WSeTe in R3m, sheet, 3 layers by r2SCAN+D3(BJ) -> cleavage energy 0.53 J m-2
NbS2 in R-3m, isolated sheet, layer count 1 by LDA -> cleavage energy 0.25 J m-2
Hf3S5Se in Cm, isolated sheet, 2L by PET-OMat-S+D3(BJ) (machine-learned potential) -> cleavage energy 0.42 J m-2
ordered GaTe0.5S0.5 in R3m, isolated sheet, 4L by r2SCAN+D3(BJ) -> cleavage energy 0.32 J m-2
HfSe2Te2Zr in C2/m, isolated sheet, layer count 1 by rev-vdW-DF2 -> cleavage energy 0.33 J m-2
ZrSnS2Se2 in P2/m, sheet, 1 layer by PBE+D3(BJ) -> cleavage energy 0.37 J m-2
ordered InSe0.75S0.25 in C2/m, isolated sheet, layer count 1 by PBE+D3(BJ) -> cleavage energy 0.30 J m-2
ordered NiSe0.5Te0.5 in R3m, isolated sheet, 4L by PBE+D3(BJ) -> cleavage energy 0.80 J m-2
SSeW in Cm, isolated sheet, 2L by SevenNet-l3i5+D3(BJ) (machine-learned potential) -> cleavage energy 0.60 J m-2
BiSbTe3 in R3m, isolated sheet, layer count 1 by PBE+D3(BJ) -> cleavage energy 0.49 J m-2
InSbTe3 in R3m, isolated sheet, 2L by PBE+D3(BJ) -> cleavage energy 0.47 J m-2
6R-S2Ta, isolated sheet, 3L by PBE+D3(BJ) -> cleavage energy 0.72 J m-2